Simulation summary

When tetragonal NbRu3Ge2(101) surface (P4/mmm) (8.6 Å thick film) is calculated with GGA-PBEsol, the electron work function is 4.47 eV.